{"compound": "methyl-functionalized amorphous SiO₂ (model of SiOCH) with 2.8 Si-CH₃/nm² and 1.4 OH/nm²", "system": "bis(1-dimethylamino-2-propoxo)nickel adsorbed, at a gas pressure of 10 Pa, in a 1.45 nm² simulation cell", "method": "transition-state theory on HSE06-D3(BJ)//r²SCAN+rVV10", "remark": "not checked against measurements; one patch of a glass that a learned potential made; the slab may have a lower form", "log10 of the equilibrium fractional coverage by the intact molecule at 250 °C, ignoring reactions": -1.5}
{"compound": "bare W(110)", "system": "HfCl4 adsorbed on a full inhibitor layer of benzenethiol (bound by PhSH → C6H5S* + ½ H2; 2.0 per nm²), 1.48 nm² cell, gas at 10 Pa", "method": "transition-state theory on rev-vdW-DF2//r²SCAN+rVV10", "remark": "not checked against measurements; with estimated vibrations", "log10 of the equilibrium fractional coverage by the intact molecule at 250 °C, ignoring reactions": -8.6}
{"compound": "amorphous MoO3 with 4.1 OH per nm² (a model of molybdenum's native oxide)", "system": "bis(ethylcyclopentadienyl)ruthenium adsorbed on a full inhibitor layer of pyridine (bound by pyridine → C5H4N* + H*; 2.0 per nm²), 1.46 nm² cell, gas at 10 Pa", "method": "transition-state theory on optB88-vdW//r²SCAN+rVV10", "remark": "not checked against measurements; a structure isn't fully relaxed; one patch of a glass that a learned potential made; with estimated vibrations", "log10 of the equilibrium fractional coverage by the intact molecule at 250 °C, ignoring reactions": -2.3}
{"compound": "a-HfO₂ (6.7 OH/nm²)", "system": "(cyclopentadienyl)trimethoxohafnium adsorbed on a full inhibitor layer of aniline (bound by aniline + OH* → C6H6N* + H2O; 4.2 per nm²), at a gas pressure of 10 Pa, in a 1.19 nm² simulation cell", "method": "transition-state theory on rev-vdW-DF2//r²SCAN+rVV10", "remark": "not checked against measurements; one patch of a glass that a learned potential made; with estimated vibrations", "log10 of the equilibrium fractional coverage by the intact molecule at 250 °C, ignoring reactions": -9.7}
{"compound": "clean TiN (100) facet", "system": "bis(ethylcyclopentadienyl)ruthenium adsorbed on a full inhibitor layer of imidazole (bound by imidazole → C3H3N2* + ½ H2; 3.9 per nm²), less one molecule per cell,, at a gas pressure of 10 Pa, in a 1.78 nm² simulation cell", "method": "transition-state theory on rev-vdW-DF2//r²SCAN+rVV10", "remark": "not checked against measurements; the inhibitors move aside, over an unknown barrier; with estimated vibrations", "log10 of the equilibrium fractional coverage by the intact molecule at 250 °C, ignoring reactions": -1.5}
{"compound": "Co (0001), bare", "system": "dichlorobis(cyclopentadienyl)hafnium adsorbed, at a gas pressure of 10 Pa, in a 0.84 nm² simulation cell", "method": "transition-state theory on r²SCAN+rVV10", "remark": "crowded by its periodic images; the adsorbed molecule has a nearly broken bond", "log10 of the equilibrium fractional coverage by the intact molecule at 250 °C, ignoring reactions": 0.0}
{"compound": "Mo (110), bare", "system": "AlCl3 adsorbed on a full inhibitor layer of (dimethylamino)trimethylsilane (bound by SiMe3(NMe2) → SiC5H14N* + ½ H2; 2.0 per nm²), less one molecule per cell,, at a gas pressure of 10 Pa, in a 1.54 nm² simulation cell", "method": "transition-state theory on r²SCAN+rVV10", "remark": "not checked against measurements; with estimated vibrations", "log10 of the equilibrium fractional coverage by the intact molecule at 250 °C, ignoring reactions": 0.0}
{"compound": "clean (001) surface of C54-type TiSi₂", "system": "tris(acetylacetonato)ruthenium adsorbed, at a gas pressure of 10 Pa, in a 1.57 nm² simulation cell", "method": "transition-state theory on rev-vdW-DF2//r²SCAN+rVV10", "remark": "not checked against measurements; crowded by its periodic images; the adsorbed molecule has a nearly broken bond; the slab has a lower form", "log10 of the equilibrium fractional coverage by the intact molecule at 250 °C, ignoring reactions": 0.0}
{"compound": "Si(100)-(2×1), with one NH2 and one H on each dimer, and every NH2 on the same side of the row", "system": "MoO2Cl2 adsorbed on a full inhibitor layer of butanethiol (bound by BuSH + NH2* → C4H9S* + NH3; 3.4 per nm²), less one molecule per cell,, 1.18 nm² cell, gas at 10 Pa", "method": "transition-state theory on r²SCAN+rVV10", "remark": "not checked against measurements; with estimated vibrations", "log10 of the equilibrium fractional coverage by the intact molecule at 400 °C, ignoring reactions": -3.6}
{"compound": "bare Si0.5Ge0.5(100), with buckled dimers (p(2×2))", "system": "Si3H8 adsorbed, 1.22 nm² cell, gas at 10 Pa", "method": "transition-state theory on rev-vdW-DF2//r²SCAN+rVV10", "remark": "not checked against measurements; one random arrangement of the alloy", "log10 of the equilibrium fractional coverage by the intact molecule at 250 °C, ignoring reactions": -6.6}
{"compound": "bare tetragonal W₂N(001) in the β-Mo₂N structure", "system": "tricarbonyl(trimethylenemethane)ruthenium adsorbed, at a gas pressure of 10 Pa, in a 1.46 nm² simulation cell", "method": "transition-state theory on r²SCAN+rVV10", "remark": "not checked against measurements; the adsorbed molecule has a nearly broken bond; the slab has a lower form", "log10 of the equilibrium fractional coverage by the intact molecule at 250 °C, ignoring reactions": 0.0}
{"compound": "Ru (0001), bare", "system": "H2 adsorbed on a full inhibitor layer of pivalic acid (bound by tBuCOOH → C5H9O2* + ½ H2; 3.8 per nm²), at a gas pressure of 10 Pa, in a 1.57 nm² simulation cell", "method": "transition-state theory on rev-vdW-DF2//r²SCAN+rVV10", "remark": "r2SCAN+rVV10 missed its lab check on layers' densities and losses; a bond of the adsorbed molecule is much longer than in the gas", "log10 of the equilibrium fractional coverage by the intact molecule at 250 °C, ignoring reactions": -5.8}
{"compound": "bare Cu(111)", "system": "HfCl4 adsorbed on a full inhibitor layer of diethyl disulfide (bound by Et2S2 → 2 C2H5S*; 2.7 per nm²), less one molecule per cell,, 1.48 nm² cell, gas at 10 Pa", "method": "transition-state theory on optB88-vdW//r²SCAN+rVV10", "remark": "not checked against measurements; the inhibitors move aside, over an unknown barrier; the reference layer relaxed to a lower form; with estimated vibrations", "log10 of the equilibrium fractional coverage by the intact molecule at 250 °C, ignoring reactions": 0.0}
{"compound": "OH-terminated disordered RuO₂ layer on Ru(0001) at 3.8 OH/nm², modelling native ruthenium oxide", "system": "dichlorobis(cyclopentadienyl)hafnium adsorbed, at a gas pressure of 10 Pa, in a 1.57 nm² simulation cell", "method": "transition-state theory on optB88-vdW//r²SCAN+rVV10", "remark": "not checked against measurements; includes a rearrangement of the surface; its electronic state is in doubt; one patch of a glass that a learned potential made", "log10 of the equilibrium fractional coverage by the intact molecule at 250 °C, ignoring reactions": -0.7}
{"compound": "a-Al₂O₃ (7.2 OH/nm²)", "system": "MoO2Cl2 adsorbed on a full inhibitor layer of (dimethylamino)dimethyl(3,3,3-trifluoropropyl)silane (bound by SiMe2(C2H4CF3)(NMe2) + H* → SiC5H10F3* + C2H7N; 1.8 per nm²), at a gas pressure of 10 Pa, in a 1.11 nm² simulation cell", "method": "transition-state theory on HSE06-D3(BJ)//r²SCAN+rVV10", "remark": "not checked against measurements; one patch of a glass that a learned potential made; the slab has a lower form; with estimated vibrations", "log10 of the equilibrium fractional coverage by the intact molecule at 400 °C, ignoring reactions": -9.6}
{"compound": "uncovered cubic TaN(100) in a distorted form", "system": "HfCl4 adsorbed on a full inhibitor layer of 3-hexyne (bound by hexyne → C6H9* + ½ H2; 3.2 per nm²), less one molecule per cell,, at a gas pressure of 10 Pa, in a 1.54 nm² simulation cell", "method": "transition-state theory on r²SCAN+rVV10", "remark": "not checked against measurements; it binds more strongly between the inhibitors; its electronic state is in doubt; the ideal slab's distortion is peculiar to this cell; with estimated vibrations", "log10 of the equilibrium fractional coverage by the intact molecule at 250 °C, ignoring reactions": -3.2}
{"compound": "bare NiAl(110)", "system": "HfCl4 adsorbed on a full inhibitor layer of aniline (bound by aniline → C6H6N* + ½ H2; 4.3 per nm²), less one molecule per cell,, 0.92 nm² cell, gas at 10 Pa", "method": "transition-state theory on r²SCAN+rVV10", "remark": "not checked against measurements; with estimated vibrations", "log10 of the equilibrium fractional coverage by the intact molecule at 250 °C, ignoring reactions": -7.5}
{"compound": "O-MoCl₄*-bearing amorphous WO₃ surface (4.1 OH per nm², representing native WOx) formed by O-H* + MoCl₅ → O-MoCl₄* + HCl", "system": "H2 adsorbed, at a gas pressure of 10 Pa, in a 1.46 nm² simulation cell", "method": "transition-state theory on rev-vdW-DF2//r²SCAN+rVV10", "remark": "not checked against measurements; one patch of a glass that a learned potential made; the precursor's own reaction is doubtful", "log10 of the equilibrium fractional coverage by the intact molecule at 250 °C, ignoring reactions": -6.7}